Calculated properties

[DFT (r2SCAN)] ZnCaSi2N4 (I-4, tetragonal), 300 K: κ_L = 8.5 W/mK, isotopically pure κ_ph = 8.6 W/mK, phonon thermal conductivity κ_ph in grains of size 100 nm = 5.2 W/mK, thermal diffusivity due to phonons = 3.5 mm²/s, volumetric specific heat at constant volume = 2.41 MJ/(m³ K), C_v-weighted anharmonic phonon linewidth as % of frequency = 1.8
[DFT (r2SCAN)] YCu3S3 (R-3): highest polar longitudinal optical phonon frequency = 328 cm⁻¹